Formula  Case  Theory  Remark  net Ru gain per ALD cycle at a substrate temperature of 300 °C [atoms/nm²]
thermal ALD of Ru on Ru(0001) from Ru(C6H6)(tmm), then NH3, then H2  doses: 10 Pa for 2 s then 100 Pa for 10 s then 100 Pa for 10 s, with 5 s purges, tmm: trimethylenemethane  a mean-field microkinetic model on r2SCAN+rVV10//rev-vdW-DF2 (worse than guessing on published processes)  this model missed its lab check; the model has no sink for the precursor's carbon, so any that stays limits growth; self-limited growth, with solid C favoured  2.6